Simulation summary

r²SCAN predicts that TaCo2In [Fm-3m] has an energy of formation of -0.2 eV per atom. GGA-PBEsol gives the (100) surface of Pd2SnP [Pnma] (13.8 Å film) a surface energy of 1.1 J/m². vdW-DF2 predicts that the point defect $\mathrm{Zn_{Ag}}$ (site 1 of 2) in tetragonal Ag$_3$PSe$_4$ [I-42m] (site fraction 1/12) has a substitution energy of -0.4 eV. GGA-PBEsol gives the point defect $\mathrm{Sn_{Ge}}$ in orthorhombic Pt$_2$PdGe [Fmmm] (site fraction 1/8) a substitution energy of 0.0 eV. r²SCAN predicts that Hf3W3C4Si2 [P3m1] has a density of states within about 0.4 eV of the Fermi level of 0.397 states/eV per atom. GGA-PBEsol predicts that the point defect $\mathrm{Pb_{Nb}}$ in cubic NbO [Pm-3m] (site fraction 1/12) has a substitution energy of 4.2 eV. HSE predicts that the point defect $\mathrm{Bi_{Ti}}$ in monoclinic Ti$_6$O [C2/m] (site fraction 1/24) has a density of states within about 0.4 eV of the Fermi level of 0.611 states/eV per atom. r²SCAN predicts that Al substituting for Cu in Au3Cu [Pm-3m] (1 in 8) has a density of states within about 0.4 eV of the Fermi level of 0.291 states/eV per atom. r²SCAN predicts that the point defect $\mathrm{Bi_{Sb}}$ (next to 4 Ga) in trigonal Ga$_2$AlSb$_3$ [P31m] (site fraction 1/18) has a calculated widest gap near the Fermi level of 0.364 eV and a calculated gap between filled and empty levels of 0.364 eV. r2SCAN+D3(BJ)-ATM gives the (001) face of monoclinic BaBiBO$_4$ [C2/m] (slab thickness = 12.8 Å) an ionization potential of 5.7 eV. EV93 gives the (001) surface of Cd3O2Cl2 [P21/c] (6.0 Å film) an electron affinity of 4.1 eV. HSE gives the (11-20) surface of In5NAs3Sb [R3m] (6.3 Å film) a calculated smallest direct gap of 1.146 eV.